Calculated properties

At the DFT-LDA level, layered hexagonal (held flat) GaN with Cr on 8.33% of the cation sites (stress-free, one quasi-random Ga44Cr4N48 cell) (remark: not checked against measurements) shows a relative energy (wurtzite phase = 0) of 411.1 meV per formula unit. At the PBEsol ΔSCF on r2SCAN+rVV10 geometries level, a Cl atom (bonded to Si; one of 2 alike) of intact adsorbed SiCl2 on a-HfO$_2$ (6.7 OH/nm²) (coverage 0.84 × 10¹⁴ cm⁻²) (remark: not checked against measurements; one small patch, and a learned potential made the glass; a bond of the surface opens) shows a Cl 2p3/2 XPS chemical shift referenced to the Cl atom bonded to Si in the free SiCl$_2$ molecule of -3.21 eV. According to dielectric-dependent range-separated hybrid r2SCAN, Sc_S in free-standing monolayer 2H-WS$_2$ has an equilibrium charge state at midgap of 0.00 e, a highest accessible stable charge state q of 1 e and a lower limit of the stable charge-state range of -1 e. According to HSE06 hybrid DFT, interstitial H neighboring a Ca dopant on an Al site in corundum (Al$_2$O$_3$) (charge -1, spin 1/2, about C1 symmetry, nucleus: O with 4 Al at 1.86 to 1.98 Å and 1 H at 2.06 Å, 2.06 Å from the atom with the most spin, the higher in isotropic coupling's size of 2 such) (remark: this charge is never the stable one) has an isotropic hyperfine interaction with the oxygen-17 nucleus of -37.0 MHz, a ¹⁷O anisotropic HFCC A$_{aniso}$ (A∥ = A$_{iso}$ + 2A_aniso) of -8.70 MHz, a ¹⁷O nuclear quadrupole coupling e²Qq/h of 2.26 MHz, an EFG asymmetry parameter η of 0.61, a ∫(ρ↑ − ρ↓) dV over the atom's Voronoi cell of 0.047 electrons and a s-orbital spin population in the atom's PAW sphere of 0.004 electrons. According to HSE06 hybrid DFT, an O dopant on a Sb site in AlGaSb$_2$ [P$\bar{4}$m2] (ordered alloy) (remark: this method missed its lab check) has a highest stable charge q of 1 e and a lower limit of the stable charge states of -1 e. According to r2SCAN + T-matrix, interstitial C in diamond cubic Si [Fd-3m] (neutral) (remark: not checked against measurements; rough, as its electronic state depends on the k-points; rough, as an atom is too loosely held to be harmonic) has a lowest phonon resonance frequency (sharp or broad resonance) in the scattering phase shifts of 2.9 THz. At the rev-vdW-DF2 level, one Sr atom on a substrate-free 1H-NbS$_2$ single layer with an isolated S vacancy in the upper atomic plane of S (remark: the same calculation in r2SCAN+rVV10 missed its lab check) shows an energy at the penetration transition state, referenced to the free atom of 0.53 eV, an energy change on moving one Sr atom from the bulk to the transition state for crossing the sheet of 2.11 eV and a transition-state energy of through-layer migration, adatom on the pristine layer as reference of 5.64 eV. According to r2SCAN meta-GGA, a substitutional Sn atom neighboring a substitutional N atom in diamond (C) (minimum-energy configuration at every charge state) has a transition level ε(-1/0) measured from the VBM of 3.28 eV, a pressure coefficient of ε(0/-1) − E$_V$ of 4 meV/GPa and a d(E$_C$ − E$_T$)/dp, 0/-1 level of 2 meV/GPa. According to RPBE//rev-vdW-DF2, the reaction Mo(cyclo[C(CH2)CHCHCHCHCH])(PhMe)* → Mo(PhMe)* + cyclo[C(CH2)CHCHCHCHCH]* on Mo(110) precovered with 9.1 O per nm² (cell cross-section 1.75 nm^2) (remark: the saddle has no imaginary mode on a rigid slab; the clean surface was searched harder than the layer; the saddle is mainly another motion than the bond's breaking; it binds differently on the clean surface; the clean surface's cell may differ in width) has a ΔE$_{TS}$ relative to the clean surface (gas-phase reference for both) of 1.81 eV. According to r2SCAN-D4/SMD//B3LYP-D4, Si-C bond scission in Si(OH)F$_2$-CH$_3$ (low-k SiCOH cluster model) by aqueous OH⁻ in the presence of N(CH$_3$)$_4$⁺ (3 additional explicit water molecules, 1 M preassociated etchant, associative pathway) (remark: this method missed its lab check) has a Δ‡G at 25 °C (greatest increase from the reactants or any preceding local minimum) of 131.8 kJ mol⁻¹ and a log10 of the pseudo-first-order Eyring rate constant per bond in s⁻¹ at 25 °C and 1 mol/L preassociated etchant of -10.3. At the PBE0-D3(BJ)//ωB97X-D3(BJ) level, the gas-phase dissociation La(OAc)3 → La(OAc)2 + OAc (remark: not checked against measurements) shows a D_0 of 5.72 eV. At the HSE06 hybrid DFT level, a Si atom (bonded to 3 O at 1.60 to 1.64 Å and 1 Si at 2.42 Å; 1.2 Å from the defect's centre; 1.8 Å into the amorphous SiO2 from the interface) at an O vacancy (charge 0; 0.6 Å into the amorphous SiO2 from the interface) in a stack of Si$_{0.75}$Ge$_{0.25}$(110)/SiO$_2$ heterostructure with the Si$_{0.75}$Ge$_{0.25}$ epitaxially strained to Si (remark: one small model of the interface) shows a Si IAO charge (ground state) of 1.48 e. According to ωB97X-D3(BJ), gaseous TeH(NHtBu)⁻ (doublet, in loosely held pieces, anion of: (tert-butylamido)hydridotellurium) has a minimum Te-H distance of 1.662 Å and a r(Te-N) of 3.984 Å. According to harmonic transition-state theory on RPBE//rev-vdW-DF2, BH$_3$* → BH$_2$* + H* on Rh(111) with 2.5 nm⁻² of preadsorbed N,N'-dimethylacetamidinate (1.57 nm² cell, Me-amd: N,N'-dimethylacetamidinate) (remark: any barrier to entering the layer is left out) has a base-10 logarithm of the reaction probability per incident gas molecule at 300 °C, if not blocked by the layer of 0.0. At the r2SCAN-D4//ωB97X-D3(BJ) level, the gas-phase dissociative ionization e⁻ + Co(CO)(NO)(thf) → Co(NO)(thf)⁺ + CO + 2 e⁻ (thf: tetrahydrofuran) (remark: not checked against measurements; a ground state's spin is unsure) shows a thermochemical threshold at 0 K of 7.83 eV. According to harmonic transition-state theory on r2SCAN+rVV10//rev-vdW-DF2, the reaction Co(CO)2* → Co(CO)* + CO* on Al/Co-terminated CoAl(110) precovered with 13.2 Al per nm² (0.91 nm² cell) (remark: the same calculation in rev-vdW-DF2 missed its lab check on clean surfaces' barriers; the slab's lower magnetic state isn't used) has a log10 of the forward rate constant in s⁻¹ at 200 °C of 6.2, a log10 of the forward rate constant in s⁻¹ at 300 °C of 7.4, a log10 of the forward rate constant in s⁻¹ at 400 °C of 8.2 and a log10 of the reverse reaction rate per site in s⁻¹ at unit coverages and 300 °C of 2.4. According to r2SCAN+rVV10 on rescaled r2SCAN geometries, interstitial Br in AlTi [P4/mmm] (lowest-energy configuration, first shell of Br: 2 Al + 4 Ti, host Al no longer on lattice sites, Br chemical potential from Br$_2$ gas) (remark: not checked against measurements; run without spin, though r2SCAN would give the crystal moments) has a dissolution energy neglecting zero-point vibrations of 3.76 eV and an energy of dissolution (r2SCAN ZPVE included) of 3.80 eV. At the harmonic transition-state theory on r2SCAN+rVV10//rev-vdW-DF2 level, the surface reaction Ir(CH$_2$CHCH$_2$)$_3$_ads → Ir(CH$_2$CHCH$_2$)$_2$_ads + CH$_2$CHCH$_2$_ads on Ir(111) with an O precoverage of 5.0 × 10¹⁴ atoms/cm² (cell cross-section 1.61 nm^2) (remark: the same calculation in rev-vdW-DF2 missed its lab check on clean surfaces' barriers; any barrier to entering the layer is left out; DFT didn't follow the whole path; may be too fast, as any rise to the separated fragments isn't counted) shows a base-10 logarithm of the reaction probability per incident gas molecule at 300 °C, if not blocked by the layer of 0.0. At the DFT (PBEsol) level, the band of the Si-O stretch of O bonded to C and Si (mixed with the O-C stretch of CH3 bonded to O; motion of the slab's own bonds; 8 modes per cell) on α-cristobalite SiO$_2$(101) surface with 4.9 OCH$_3$/nm² (supercell cross-section 1.6 nm²) shows an average interatomic distance in the bonds that stretch of 1.627 Å. At the r2SCAN meta-GGA level, an O atom (bonded to 1 In, 1 Ga and 1 Zn; 2.92 Å from the defect) at interstitial H (charge +1; as a hydroxyl; nearest metals In at 2.6 Å, In at 2.7 Å, In at 2.7 Å, Ga at 2.8 Å and In at 3.0 Å) in a-InGaZnO (In:Ga:Zn = 3:2:1) (remark: such values missed their lab check; a learned potential made the glass) shows a C_Q (e²qQ/h) of ¹⁷O of -3.41 MHz and an EFG asymmetry parameter η of 0.80. At the r2SCAN+rVV10 level, an m-Hf$_{0.5}$Zr$_{0.5}$O$_2$ ($\bar{1}$11) slab in vacuum (P21/c, 6 cation layers) (alternating Hf/Zr cation planes, unpassivated, 2 Gd_Hf + 1 V_O per 44 Å² surface cell, dopants in the top cation layer) (remark: not checked against measurements) shows an average bond-vector change from doping in cation layer 1, counting from the doped side of 0.46 Å, an average bond-vector change from doping in cation layer 2, counting from the doped side of 0.08 Å, an average bond-vector change from doping in cation layer 3, counting from the doped side of 0.02 Å, an average bond-vector change from doping in cation layer 4, counting from the doped side of 0.01 Å, an average bond-vector change from doping in cation layer 5, counting from the doped side of 0.01 Å and an average bond-vector change from doping in cation layer 6, counting from the doped side of 0.00 Å. According to HSE06 hybrid DFT, interstitial Ti in ZrSiO4 [I41/amd] (remark: a lower state may be missing; less sure for a partly filled d or f shell; the carriers may be the host's own; a charge may not be stable; the host's gap may be too narrow; this method missed its lab check) has a transition level ε(-1/0) measured from the VBM of 5.87 eV and a transition level ε(-1/0) measured down from the CBM of 0.59 eV. According to DFT (PBEsol), the band of the N-H stretch of hydrogen-bonded NH2 bonded to Hf and Si (one mode per cell) at the reacting site after the step N-H* + HfCl4 → N-HfCl3* + HCl on β-Si3N4(10-10) with 4.5 NH2 and 4.5 NH per nm² (1.3 nm² cell) (remark: not checked against measurements; the product may have lower forms; rough, from few k-points) has a per-cell infrared absorption intensity summed over x and y in the surface plane of 2000 km/mol. According to LAK on r2SCAN geometries, an In atom (bonded to 4 O at 2.06 to 2.15 Å) in amorphous oxide of In and Zn in the atomic ratio 2:1 (no defects, quench #4) (remark: such values missed their lab check, which had only other elements; a learned potential made the glass) has an indium-115 quadrupolar coupling C_Q of 190 MHz. According to PBEsol ΔSCF on r2SCAN+rVV10 geometries, a C atom (in C4H12HfN2; bonded to 3 H and N; one of 4 alike) of the adsorbed product of the step Hf(NMe2)3* → Hf(NMe2)2* + NMe2* (earlier: Hf(NMe2)4 dissociates at its bond to NMe2) on clean surface of InGaZnO$_4$ in the amorphous phase (coverage 0.86 × 10¹⁴ cm⁻²) (remark: not checked against measurements; one small patch, and a learned potential made the glass; the product may have lower forms) has a C 1s CLS referenced to C bonded to 3 H and N in free Hf(NMe2)4, average of 8 like atoms of 0.15 eV. According to r2SCAN meta-GGA, Te-site Cl at the 30° Zn-core Shockley partial in TeZn [F$\bar{4}$3m] (Burgers vector 1/6⟨112⟩, line along ⟨110⟩, glide plane (111), core structure: glide set, unreconstructed, one defect per 17.3 Å of line) has a nearest-neighbor distance of Cl at the dislocation core, charge state -1 of 2.41 Å, a Löwdin Q(Cl), core site, charge state -1 of -0.66 e, a core-centre distance of the minimum-energy site, charge -1 of 2.7 Å and an excess Voronoi volume, in the undecorated dislocation core, of the lowest-energy site for defect charge -1 of 2.3 %. According to r2SCAN meta-GGA, an In atom (bonded to 5 O; to 6 O without the defect; 3.95 Å from the defect) at an O vacancy holding two H (charge +2; as one H on metal and a hydroxyl; the missing O was bonded to 1 In and 2 Ga; nearest metals Ga at 1.8 Å, In at 2.2 Å, Ga at 2.5 Å, Ga at 3.4 Å and Ga at 3.8 Å) in a-InGaZnO (In:Ga:Zn = 2:3:1) (remark: not checked against measurements; a learned potential made the glass; without the cell's charged background, about 0.2 eV higher per unit of positive charge; with the core hole its sign may differ) has an initial-state contribution to the In 1s binding energy shift from the average over In atoms in the defect-free film of 0.33 eV and an initial-state contribution to the In 1s binding energy shift, referenced to the same atom with no defect present of 0.25 eV. At the r2SCAN meta-GGA level, a S dopant on an O site neighboring a Na dopant on a Zn site in OZn (charge +1, C1 symmetry, further mode above the host's phonon bands: the 3rd highest of 3, largest on an O with 3 Zn and 1 Na as neighbours) shows an ω$_{harm}$ of 602 cm-1. According to LAK with a full core hole on r2SCAN geometries, an O atom (neighbours Ga at 1.91 Å (which has 4 O), Ga at 2.06 Å (5 O), In at 2.24 Å (6 O), In at 2.30 Å (5 O); 2.44 Å from the defect) at an O vacancy (charge 0; the missing O was bonded to 2 In and 1 Ga; nearest metals In at 1.9 Å, In at 2.1 Å, Ga at 2.1 Å, In at 3.4 Å and In at 3.5 Å) in amorphous In-Ga oxide (In:Ga = 3:1) (remark: such values missed their lab check; a learned potential made the glass; it may ionize in a larger cell) has a chemical shift of the O K absorption edge onset vs. the same atom with the defect absent of -0.46 eV and a centre-of-gravity shift of the O K-edge absorption spectrum with respect to the same atom in the defect-free cell of -0.17 eV. According to HSE06 hybrid DFT, a Ge dopant on a Si site in sinoite (N$_2$OSi$_2$) (total magnetization (μB): 0 for q = 0, 1 for q = -1) (remark: one charge is never the lowest (negative U)) has a ΔQ in the one-dimensional configuration coordinate diagram (0/-1) of 3.82 amu^½ Å and a max. atomic displacement, 0/-1 of 0.58 Å. According to DFT (PBEsol), polar orthorhombic (Pca21) ZrO2 with Al on 3.12% of the cation sites and H on 1.56% of the anion sites (stress-free, one quasi-random Zr31AlO63H cell, uniform polarization reversal with the polar and spacer layers swapping roles) (remark: the same calculation in r2SCAN+rVV10 missed its lab check; real films switch at far lower fields) has an E$_c$ (intrinsic, max. path slope, forward) of 10.1 MV/cm and an intrinsic E$_c$ from the steepest slope of the path (backward) of 7.8 MV/cm. At the HSE06 hybrid DFT level, Mg on Ga's site next to Zn on Ga's site in wurtzite GaN [P63mc] (charge 0, spin 1, about Cs symmetry, nucleus: Ga with 4 N at 1.92 to 1.95 Å, 1.92 Å from the atom with the most spin, mean of 2 alike) (remark: probably depends on the cell's size; the isotropic part lacks core polarization) shows a smallest-magnitude principal value of the ⁶⁹Ga hyperfine tensor of -52.5 MHz, a middle principal value of A(⁶⁹Ga) by magnitude of -52.9 MHz and a principal value of A(⁶⁹Ga) with the greatest magnitude of -54.0 MHz.